Q: What does r2SCAN meta-GGA give for CrCm6Si2S14 [P3]?
A: The largest spin magnetic moment in an atom-centered sphere is 6.70 μ_B.